Simulation summary

trigonal Ga₂BAl₃N₆ in P31m, +1% biaxial strain in the (0001) plane by GGA-PBEsol -> electron effective mass 0.29 electron masses
Mo6PtAl in Pm-3, +3% uniaxial strain along [110] by PET-OMat-S (machine-learned potential) -> volume 15.7 Å³ per atom
HfO2 in P42/nmc by revPBE -> calculated band gap 4.83 eV; vs measured: HfO2 (phase not stated): band gap 5.5 eV (bulk)
monoclinic Si₂GeO₆ in C2 by r²SCAN -> calculated band gap 5.51 eV